Calculated properties

r2SCAN+rVV10 gives an F atom (bonded to C) of intact adsorbed CF2 on Mo(110) slab with a p(2×1) array of O adatoms in threefold-coordinated hollows (½ monolayer) (coverage 0.89 per nm²) a bond length F-C of 1.34 Å and a height above the adsorbate-free surface's top heavy atom of 1.6 Å.
r2SCAN+rVV10 gives an F atom (in C4F5; bonded to C, and to Si of the surface) of reacted octafluorocyclobutane (split into C4F5 (on N and Si) and 3 × F (on Si)) on beta-Si3N4 (0001) (clean surface) (coverage 0.67 per nm²) (remark: the surface is metastable, as it has a lower form; other products may be lower) a bond length F-C of 1.57 Å, a bond length F-Si (to the surface) of 1.76 Å and a height above the adsorbate-free surface's top heavy atom of 1.1 Å.